Calculated properties

WRuIr2 [Cmcm] was studied in r²SCAN, where its magnetization M equals 0.00 μB/atom.
Within r²SCAN, KGd4H3Br8 [#6] is found to have a modulus of rigidity (G) of 12 GPa and a Young's modulus of elasticity of 29 GPa.
Within r²SCAN+U, Fe3AlF12 [#5] (remark: not an altermagnet) is found to have a maximum spin polarization of the current over all directions of 0.00 %, a largest altermagnetic splitting between spin-up and spin-down bands of 0.00 eV and an average altermagnetic (AM) splitting of opposite-spin bands of 0.000 eV.
Within GGA-PBEsol, LiV2Co2Pd7 [#123] is found to have a calculated energy band gap of 0.00 eV.
Within r²SCAN+U, Li6MgNiCr6O14 [#148] (remark: the magnetic order is undecided) is found to have a largest local moment of 2.40 Bohr magnetons, a μ_0M_s of 0.09 T and a min(E_non-FM) − EFM of -34 meV per magnetic atom.
PtInSi2 [P21/m] was studied in r²SCAN, where its V/N equals 19.0 Å3/atom.
Within r²SCAN+rVV10, Hg2IF [P-421m] is found to have an incompressibility of 26 GPa.
(CH3Cl)2(Cl2) [P-1] was studied in rev-vdW-DF2, where its enthalpy of formation equals -0.26 eV atom⁻¹.
ScGeBO5 [#15] was studied in r²SCAN+rVV10, where its V/N equals 9.0 Å3/atom.
Within r²SCAN+U, Cu7ZnO6 [#12] is found to have a V/N of 12.1 Å3/atom.
MnRh3Sb4 [#39] was studied in r²SCAN+rVV10, where its V/N equals 19.2 Å3/atom.
Ti4V4N7 [I4/mmm] was studied in r²SCAN, where its V/N equals 9.7 Å3/atom.
Within r²SCAN+U, Na2AgCr2O8 [#2] is found to have an enthalpy of formation of -1.62 eV atom⁻¹.
Within r²SCAN, B2O3 [Pbcn] is found to have a magnetization M of 0.00 μB/atom.
Within r²SCAN+rVV10, NdPd4H4 [#87] is found to have an enthalpy of formation of -0.42 eV atom⁻¹.
Within r²SCAN, Sr7Ga4TiTa4O24 [R3] is found to have a V/N of 12.3 Å3/atom.
Cu3NiO6 [#146] was studied in r²SCAN+U, where its calculated energy band gap equals 0.00 eV.
KBaSr4Ti4V2N12 [#99] was studied in r²SCAN, where its largest local moment equals 0.41 Bohr magnetons, its μ_0M_s equals 0.00 T, its Fermi-level spin polarization magnitude equals 0.00 % and its min(E_non-FM) − EFM equals -43.7 meV per magnetic atom.
BaSrTiF6 [P21] was studied in r²SCAN+U, where its calculated minimum direct band gap equals 1.56 eV.
Within r²SCAN+rVV10, the (01-12) surface of Na2MgSc2Te5 [P3m1] is found to have a surface energy per unit area of 0.54 J m-2.
YZn3GaBi4 [P-3] was studied in r²SCAN+rVV10, where its magnetization M equals 0.00 μB/atom.
Ni2SnO5 [P-3m1] was studied in r²SCAN+U+rVV10, where its V/N equals 11.0 Å3/atom.
Within diffusion Monte Carlo on cohesion (with LDA's fixed nodes, against r²SCAN), Be3Al2C3 [#156] is found to have a diffusion Monte Carlo correction to the cohesive energy of -0.19 eV atom⁻¹.
Within r²SCAN, NbAuSn2 [#166] is found to have a V/N of 20.7 Å3/atom.
Ag2HgGeTe4 [I-4] was studied in r²SCAN+rVV10, where its incompressibility equals 46 GPa.
Fe7Sn [#229] (double counting: fixed, bands: pbesol, kelvin: 600) was studied in PBEsol+DMFT at 600 K with a fixed double counting, where its proportion of states on the magnetic ions at the poorer edge of the DMFT band gap, defined as 0 if the gap is absent or set by a broad band equals 0.00 % and its mean long-time local moment on iron in dynamical mean-field theory equals 1.83 Bohr magnetons.
Within r²SCAN, the (10-10) surface of hexagonal Cr5Si3 [P63/mcm] is found to have a workfunction of 4.94 eV.
Within r²SCAN, LiBe4H3(BH4)6 [P-4] is found to have a ρ of 0.65 g/cm3, an energy above the convex hull of competing phases of 23 meV per atom and an E_coh of 3.22 eV atom⁻¹.
Within r²SCAN+rVV10, InSi2Sb [#92] is found to have a calculated energy band gap of 0.37 eV.
Within r²SCAN, BeAl36F37 [#143] (NM calculation) is found to have a V/N of 12.9 Å3/atom.
Cu2GaGe [#11] (NM calculation) was studied in r²SCAN, where its enthalpy of formation equals -0.04 eV atom⁻¹.
Cs2SbH [Cmcm] was studied in r²SCAN+rVV10, where its magnetization M equals 0.00 μB/atom.